RhNb, (101) thin film, thickness t ≈ 11 Å
functional: HSEsol
density of states within about 0.2 eV of the Fermi level: 0.513 states/eV per atom

monoclinic RuO$_2$ (space group #12)
functional: LDA
density of states within about 0.2 eV of the Fermi level: 0.561 states/eV per atom

rhombohedral AuNiPd$_2$ (space group #166), (10$\bar{1}$0) facet, slab thickness = 4.8 Å
functional: PBEsol+SOC
density of states within about 0.2 eV of the Fermi level: 1.425 states/eV per atom
largest spin moment on one atom: 0.952 μB
largest orbital moment on one atom, in size: 0.120 μB

rhombohedral SnCd$_4$S$_4$Se (space group #160), (11$\bar{2}$0) facet, slab thickness = 5.8 Å
functional: LDA
density of states within about 0.2 eV of the Fermi level: 0.194 states/eV per atom

orthorhombic AlPd$_2$ (space group #62), (100) facet, slab thickness = 8.1 Å
functional: HSE06
density of states within about 0.2 eV of the Fermi level: 0.318 states/eV per atom

rhombohedral VB$_3$ (space group #166), (11$\bar{2}$0) facet, slab thickness = 7.3 Å
functional: LDA
density of states within about 0.2 eV of the Fermi level: 0.328 states/eV per atom

In5Al (space group Cmmm), (100) surface, 10.1 Å film
functional: r²SCAN
remark: doubtful
density of states within about 0.2 eV of the Fermi level: 0.364 states/eV per atom

tetragonal BiCa$_2$As (space group #123), (110) facet, slab thickness = 10.0 Å
functional: HSE06
remark: doubtful
density of states within about 0.2 eV of the Fermi level: 0.642 states/eV per atom

tetragonal Rh$_8$V (space group #139), (110) facet, slab thickness = 11.3 Å
functional: optB86b-vdW
density of states within about 0.2 eV of the Fermi level: 1.345 states/eV per atom

Mo$_2$Ta$_5$, (0001) thin film, approximately 13 Å thick, {111} in cubic notation, with niobium replacing the outermost tantalum
functional: MS0
density of states within about 0.2 eV of the Fermi level: 1.074 states/eV per atom

hexagonal Ni$_2$W (space group #191), (10$\bar{1}$0) facet, slab thickness = 7.0 Å
functional: AM05
density of states within about 0.2 eV of the Fermi level: 1.006 states/eV per atom

hexagonal ZnCaGe (space group #189)
functional: BEEF-vdW
density of states within about 0.2 eV of the Fermi level: 0.123 states/eV per atom